First-principles data

With r2SCAN+rVV10, we obtain for the (01-1) surface of CrSi8As7S8 (space group P1) a surface energy per unit area of 0.23 J/m².